Simulation summary

| Formula | Symmetry | Functional | Result |
|---|---|---|---|
| C9H10O4 | P1, No. 1 | r2SCAN+rVV10 shifted to the HSE06 gap | refractive index at long wavelengths 1.76; electronic permittivity 3.09; refractive index at 589 nm 1.81; birefringence at long wavelengths 0.449; birefringence at 589 nm 0.530; Abbe number 19 |
| NiInGe | F-43m, No. 216 | r2SCAN | plasma frequency 6.84 eV; rms Fermi velocity 9.58 ×10⁵ m/s; resistivity times mean free path 10.5 ×10⁻¹⁶ Ω m² |
| Mg6Sb2N | Fm-3m | r2SCAN | field gradient Vzz (Mg) -2.48 ×10²¹ V/m²; field gradient's asymmetry (Mg) 0.00; quadrupole coupling size (Mg) 11.9 MHz; highest NQR line (Mg) 3.58 MHz; field gradient Vzz (Sb) 0.00 ×10²¹ V/m²; field gradient Vzz (N) 0.00 ×10²¹ V/m² |
| LaCoIn4 | Pmma, No. 51 | r2SCAN | plasma frequency 1.73 eV; rms Fermi velocity 3.01 ×10⁵ m/s; resistivity times mean free path 59.3 ×10⁻¹⁶ Ω m²; lowest plasma frequency 1.60 eV; highest plasma frequency 1.91 eV; resistivity times mean free path along best axis 51.2 ×10⁻¹⁶ Ω m² |
| Cs3Tl3GeBr8 | R-3m, No. 166 | r2SCAN+rVV10 shifted to the HSE06 gap | refractive index at long wavelengths 1.89; electronic permittivity 3.57; refractive index at 589 nm 1.96; birefringence at long wavelengths 0.004; birefringence at 589 nm 0.003; Abbe number 18 |
| MgPtAl4 | Cmcm, No. 63 | r2SCAN | states at the Fermi level 0.28 per eV per atom |
| Sc2AsP | P63/mmc, No. 194 | r2SCAN | plasma frequency 2.35 eV; rms Fermi velocity 5.84 ×10⁵ m/s; resistivity times mean free path 53.6 ×10⁻¹⁶ Ω m²; lowest plasma frequency 2.08 eV; highest plasma frequency 2.48 eV; resistivity times mean free path along best axis 48.3 ×10⁻¹⁶ Ω m² |
| CClF3 | Cmc21, No. 36 | r2SCAN+rVV10 | elastic constant (C44) 5.0 GPa; elastic constant (C55) 7.3 GPa; elastic constant (C66) 1.6 GPa |
| Ba3Ca2As4 | C2/m | r2SCAN+rVV10 | permittivity at 633 nm (ε1) 13; permittivity at 633 nm (ε2) 2.8 |
| LaTiTaIr2 | I-4m2, No. 119 | r2SCAN | field gradient Vzz (La) 7.18 ×10²¹ V/m²; field gradient's asymmetry (La) 0.00; quadrupole coupling size (La) 35.7 MHz; highest NQR line (La) 7.66 MHz; field gradient Vzz (Ti) 4.57 ×10²¹ V/m²; field gradient's asymmetry (Ti) 0.00 |
| PbNi(SeO4)2 | R-3, No. 148 | r2SCAN+U | nearest neighbours (Se–O) 1.65 Å; nearest neighbours (Ni–O) 2.06 Å; nearest neighbours (Pb–O) 2.87 Å |
| Sr2Ti6O13 | C2/m | r2SCAN+U | electrons per atom (filled shells, Ti 3d) 2.0; band centre from the valence band top (filled shells, Ti 3d) -5.27 eV; electrons per atom (filled shells, O 2p) 5.0; band centre from the valence band top (filled shells, O 2p) -5.03 eV |
| BaMgSbF | P4/nmm, No. 129 | r2SCAN+rVV10 | quadrupole coupling size (Mg) 0.261 MHz; highest NQR line (Mg) 0.078 MHz; field gradient Vzz (Sb) 0.58 ×10²¹ V/m²; field gradient's asymmetry (Sb) 0.00; quadrupole coupling size (Sb) 7.58 MHz; highest NQR line (Sb) 2.27 MHz |
| Sr4Ag3Ge | Pmm2, No. 25 | r2SCAN | resistivity times mean free path along worst axis 44.6 ×10⁻¹⁶ Ω m²; spin polarisation of current -6 % |
| orthorhombic ZnAs | - | r2SCAN | mean Bader charge (Zn) 0.56 e; mean Bader charge (As) -0.56 e |
| NbMo14Cr | P4/mmm, No. 123 | r2SCAN | interband ε2 (3 eV) 23; interband ε2 (5 eV) 19 |
| RuRh3Al4 | Pmmm | r2SCAN | shear modulus 128 GPa; Young's modulus 322 GPa; Poisson ratio 0.25; density 8.15 g/cm³; hydrostatic bulk modulus 218 GPa; universal anisotropy index 0.00 |
| thortveitite-type Mn2As2O7 | - | r2SCAN+U | elastic constant (C46) 1.7 GPa |
| C6H5Ag2ClO5S | P21/c | r2SCAN | r2SCAN gap without the coupling 2.83 eV |
| La3YTi4O14 | R-3m | r2SCAN | electron density of states mass 1.8 m_e; effective density of conduction states at 300 K 6e+19 per cm³; distance to the next conduction band 0.00 eV; hole mass 1.4 m_e; hole density of states mass 3.3 m_e; effective density of valence states at 300 K 1.5e+20 per cm³ |
| Ca2Ag3AsO6 | C2/m, No. 12 | r2SCAN | elastic constant (C46) -0.5 GPa |
| Rb2LiVF6 | Fm-3m | r2SCAN+U | electrons per atom (filled shells, Rb 4p) 6.0; band centre from the valence band top (filled shells, Rb 4p) -9.48 eV; electrons per atom (filled shells, V 3d) 2.9; band centre from the valence band top (filled shells, V 3d) -2.34 eV; electrons per atom (filled shells, F 2p) 5.7; band centre from the valence band top (filled shells, F 2p) -4.37 eV |
| YSc2Mg | I4/mmm, No. 139 | r2SCAN | states at the Fermi level per eV per atom of its element (Y 4d) 0.73; states at the Fermi level per eV per atom of its element (Sc 3d) 0.81 |
| LaNiIrSnP | P4/nmm | r2SCAN | field gradient Vzz (La) -8.59 ×10²¹ V/m²; field gradient's asymmetry (La) 0.00; quadrupole coupling size (La) 42.8 MHz; highest NQR line (La) 9.17 MHz; field gradient Vzz (Ni) -2.42 ×10²¹ V/m²; field gradient's asymmetry (Ni) 0.00 |
| MgNiSi2O6 | Pbca, No. 61 | r2SCAN+U | energy above hull 12 meV/atom; density 3.77 g/cm³ |
| ScMgZr2 | P4/mmm | r2SCAN | absorption of a small sphere in water (400 to 700 nm) 16 μm²/μm³; absorption of a small sphere in water (700 to 1350 nm) 5.2 μm²/μm³ |
| Ag7BiF12 | R-3, No. 148 | r2SCAN | plasma frequency 0.64 eV; rms Fermi velocity 0.65 ×10⁵ m/s; resistivity times mean free path 85.7 ×10⁻¹⁶ Ω m²; lowest plasma frequency 0.41 eV; highest plasma frequency 0.72 eV; resistivity times mean free path along best axis 68.0 ×10⁻¹⁶ Ω m² |
| AgSc5Te8 | F-43m | HSE06 | calculated band gap 1.41 eV |
| SrIn5Ga2 | Immm | r2SCAN | electrons per atom (filled shells, Ga 4p) 2.2; band centre from the Fermi level (filled shells, Ga 4p) -3.24 eV |
| Fe6NiGaN2 | Fm-3m | r2SCAN | density 7.55 g/cm³ |
| Ba2CrSnO6 | I4/mmm, No. 139 | r2SCAN+U | calculated least direct gap 0.63 eV; calculated band gap with spin-orbit coupling 0.62 eV |
| ThPtAs | P3m1, No. 156 | r2SCAN | nearest neighbours (Pt–As) 2.52 Å; nearest neighbours (Th–Pt) 3.07 Å |